Ti(OiPr)4 adsorbed on bare Pt(111), molecular adsorption, coverage 0.60 nm⁻²
functional: r2SCAN+rVV10
remark: the program warned about an electronic state
shortest bond from adsorbate Ti to surface Pt: 2.78 Å
shortest bond from adsorbate O to surface Pt: 2.08 Å
largest change in Ti-O bond length on adsorption: 0.226 Å
largest change in C-O bond length on adsorption: 0.041 Å
largest change in C-H bond length on adsorption: 0.010 Å